First-principles data

- Ga9Cu2Sc3 [C2/m], hafnium incorporated on the scandium sublattice (HfSc) (next to 2 Cu and 10 Ga), 1/6 substitution: vdW-DF2 density of states within about 0.4 eV of the Fermi level 0.347 states/eV per atom
- Y2ZrO5 [C2/c], neutral Y interstitial, 32-atom cell: r2SCAN+D3(BJ)-ATM net spin moment of the cell 1 μB, largest spin moment on one atom 0.172 μB